* zinc-blende SiGe (space group F-43m), vacancy of Ge next to interstitial F, an ordered alloy, charge -2, spin 1/2, about Cs symmetry, nucleus: Si with 4 Ge at 2.40 Å, 6.13 Å from the atom with the most spin, mean of 2 alike: PBEsol on HSE06 geometries net spin on the atom (in its Voronoi cell) 0.011 electrons
* the reaction SiF* → F* + Si* on Si-terminated C49-TiSi2(021) (axes a < c < b): harmonic transition-state theory on optB88-vdW//rev-vdW-DF2 (remark: the same calculation in rev-vdW-DF2 missed its lab check on barriers; the surface itself rearranges) log10 of the forward rate constant in s⁻¹ (200 °C) 2.6, log10 of the forward rate constant in s⁻¹ (300 °C) 4.4, log10 of the forward rate constant in s⁻¹ (400 °C) 5.6, log10 of the backward rate constant in s⁻¹ (300 °C, per site at unit coverages) 5.4
* hexagonal gallium mononitride, migration of the nickel interstitial, path: the lowest for long-range travel within one plane, charge +2: r2SCAN (remark: a rival form or path lies close; not checked against measurements) migration volume (positive if pressure raises the barrier) 7.3 Å³
* H interstitial in amorphous Ga-Zn-O (Ga:Zn = 1:1), S1 (162-atom structural model): DD-PBE0 + transition-state theory with r2SCAN prefactors (remark: a learned potential made the glass; the activation energy is too high, to judge by measurements) log10 of the defect's diffusivity in cm²/s (charge +1, at 100 °C) -19.2, log10 of the defect's diffusivity in cm²/s (charge +1, at 200 °C) -15.2, log10 of the defect's diffusivity in cm²/s (charge +1, at 300 °C) -12.6, log10 of the defect's diffusivity in cm²/s (charge +1, at 400 °C) -10.8